Calculated properties

Crystal; Space group; Case; Theory; Volume [Å³ per atom]
Bi6GeTe10; R-3m; biaxial ε∥ = -1.2%, (0001) plane; rev-vdW-DF2; 33.5